Computed values

Crystal; Symmetry; Theory; Remark; Result
B4 Nb5 Ru10 Ti1; P4/m, no. 83; DFT (r2SCAN); -; "average QTAIM atomic volume of Ti 8.8 Å³; average QTAIM atomic volume of Nb 12.8 Å³; average QTAIM atomic volume of Ru 16.0 Å³; average QTAIM atomic volume of B 7.3 Å³"
indium(III) phosphite; P6₃/m, no. 176; DFT (r2SCAN); -; splitting of the top two valence bands 0.00 eV
Br5 C1 Gd3; P-1, no. 2; r2SCAN+rVV10; -; "electric field gradient V_zz at C -1.98 ×10²¹ V/m²; EFG asymmetry parameter η at the C site 0.05"
Ti13In3; Amm2; DFT (r2SCAN); -; "worst-axis ρ_0λ 52.2 ×10⁻¹⁶ Ω m²; spin polarization P of the electric current 21 %"
Dy3 O7 Re1; C222₁, no. 20; r2SCAN shifted to the HSE06 gap; 4f levels left out; "computed E_onset − E_g 0.19 eV; direct absorption edge (α = 10 μm⁻¹) 3.16 eV; coefficient of direct absorption for 589 nm light 1.7 per μm; theoretical maximum power conversion efficiency of a 0.5 μm thick solar cell from direct absorption 15.9 %"
C6H8N2O6; P-1; r2SCAN+rVV10; -; "2p-projected electron count per N site in the occupied bands 3.5; centroid of the occupied N 2p PDOS (E_VBM = 0) -3.45 eV"
Al1 Cr1 O6 Ta1; P4₂nm, no. 102; r2SCAN+U; -; "electron effective mass m_n* (density of states) 7.0 m0; effective density of states in the conduction band at room temperature 4.7e+20 cm⁻³; ΔE to next CB (same spin) 0.00 eV; ΔE from CBM to opposite-spin CBM 1.77 eV; m_h 2.1 m0; valence-band density-of-states effective mass 1.7 m0"
C1 La1 Zn1; C2/m, no. 12; DFT (r2SCAN); -; "magnetic polarization J 0.042 T; spin polarization at the Fermi level -9 %"
A-site-ordered BaLaMn₂O₆; -; r2SCAN+U; -; "ε_2 at 0.5 eV excluding the intraband (Drude) term 2.9; ε_2 at 0.75 eV excluding the intraband (Drude) term 2.9; ε_2 at 1 eV excluding the intraband (Drude) term 3.0; ε_2 at 1.25 eV excluding the intraband (Drude) term 2.9; ε_2 at 1.5 eV excluding the intraband (Drude) term 3.1; ε_2 at 2 eV excluding the intraband (Drude) term 3.4"
Cl4 K1 Mg1 Na1; P2₁/m, no. 11; r2SCAN+rVV10; -; splitting of the top two valence bands 0.02 eV
Ag1 Cl1 Hg1; Pmn2₁, no. 31; r2SCAN+rVV10 shifted to the HSE06 gap; -; "n_a(589 nm) 1.04; index of refraction for b-polarized light (589 nm) 2.86; refractive index n in the crystallographic c direction at λ = 589 nm 1.68"
O9 Si3 Sn1 Sr1; P-6c2, no. 188; DFT (r2SCAN); -; "average Sr Bader charge 1.73 e; average Sn Bader charge 2.70 e; average Si Bader charge 3.33 e; average O Bader charge -1.60 e"
Ag1 Rb1 Sn1 Te3; P2₁/m, no. 11; r2SCAN+rVV10; -; "average QTAIM atomic volume of Rb 29.1 Å³; average QTAIM atomic volume of Ag 21.3 Å³; average QTAIM atomic volume of Sn 21.0 Å³; average QTAIM atomic volume of Te 43.2 Å³"
ThNBr; P4/nmm; r2SCAN+rVV10; -; "average Th Bader charge 2.45 e; average N Bader charge -1.71 e; average Br Bader charge -0.74 e"
Ir2 Mg2 Sn1; Immm, no. 71; DFT (r2SCAN); -; "ε_2 at 3 eV excluding the intraband (Drude) term 8.3; ε_2 at 5 eV excluding the intraband (Drude) term 12"
La1 Mg1 Y2; Immm, no. 71; DFT (r2SCAN); -; average volume per atom 32.2 A^3/atom
RaHfS3; Pm-3m; r2SCAN+rVV10; -; "Pugh's ratio B/G 1.66; v_l 4.77 km/s; shear sound velocity 2.76 km/s; average sound speed v_avg 3.06 km/s; Θ_D 311 K; theoretical minimum κ_L 0.67 W/m-K"
Ba2NbS4; I4/mmm; r2SCAN+rVV10; -; E_f -1.95 eV/atom
As3 Fe1 O9; Cc, no. 9; r2SCAN+U; -; "largest sphere-integrated spin magnetic moment 4.06 μB; mean spin splitting ⟨ΔE_s⟩ of the filled bands (topmost 1 eV) 0.024 eV; average spin splitting within 1 eV above the conduction band minimum 0.021 eV; energy of the lowest competing magnetic order relative to the lowest altermagnetic order 0.3 meV per magnetic atom"
Sc6Ir5In; Immm; DFT (r2SCAN); -; average volume per atom 17.4 A^3/atom
Au1 Ni2 Pd3; P4/mmm, no. 123; DFT (r2SCAN); -; average volume per atom 14.0 A^3/atom
C₁₅H₁₄N₂O; P-1, no. 2; r2SCAN+rVV10; -; "m_e* at 6° from [1−10] 1.4 m0; m_e* at 28° from [110] 3.6 m0; electron mass 6° off the c-axis 14 m0"
Co1 Hf2 Zn1; P4/mmm, no. 123; DFT (r2SCAN); -; "ε_2 at 3 eV excluding the intraband (Drude) term 14; ε_2 at 5 eV excluding the intraband (Drude) term 9.3"
Sc2NiAuC; P4/mmm; DFT (r2SCAN); metallic, and in good metals electrons carry most of the heat; "Pugh's ratio B/G 2.13; v_l 5.41 km/s; shear sound velocity 2.91 km/s; average sound speed v_avg 3.25 km/s; Θ_D 390 K; theoretical minimum κ_L 1.0 W/m-K"
Ge1 Mn1 O6 Rh1; P4₂nm, no. 102; r2SCAN+U; -; E_f -1.56 eV/atom
Ag1 Bi1 Br6 Na2; R3, no. 146; r2SCAN+rVV10; -; "electric field gradient V_zz at Ag 0.42 ×10²¹ V/m²; EFG asymmetry parameter η at the Ag site 0.00; electric field gradient V_zz at Bi 0.70 ×10²¹ V/m²; EFG asymmetry parameter η at the Bi site 0.00; magnitude of the Bi quadrupole coupling constant 7.13 MHz; highest Bi NQR frequency 1.19 MHz"
Cl8 Mn1 Rb3 Tl3; R-3m, no. 166; r2SCAN+U+rVV10; -; magnetic polarization J 0.11 T
NaP2; C2/m; DFT (r2SCAN); -; "electric field gradient V_zz at Na -0.98 ×10²¹ V/m²; EFG asymmetry parameter η at the Na site 0.81; magnitude of the Na quadrupole coupling constant 2.46 MHz; highest Na NQR frequency 1.36 MHz"
Al1 Ca1 Cu1 Ni1; R3m, no. 160; DFT (r2SCAN); -; "average Ca Bader charge 1.39 e; average Ni Bader charge -1.58 e; average Cu Bader charge -1.19 e; average Al Bader charge 1.39 e"
Cu2 Mg1 O12 Si4; P-1, no. 2; r2SCAN shifted to the HSE06 gap; -; "direct absorption edge (α = 1 μm⁻¹) 2.78 eV; computed E_onset − E_g 0.16 eV; direct absorption edge (α = 10 μm⁻¹) 3.01 eV; coefficient of direct absorption for 589 nm light 0.00 per μm; theoretical maximum power conversion efficiency of a 0.5 μm thick solar cell from direct absorption 7.0 %"
Hf3Ni2RhAl3; P-62m; DFT (r2SCAN); -; "Hf 5d partial density of states at the Fermi level per eV per Hf atom 0.64; Ni 3d partial density of states at the Fermi level per eV per Ni atom 0.37; Rh 4d partial density of states at the Fermi level per eV per Rh atom 0.30; Al 3p partial density of states at the Fermi level per eV per Al atom 0.31"
Ni4 Pd1 Pt5; Pmmm, no. 47; DFT (r2SCAN); -; palladium site moment 0.25 μB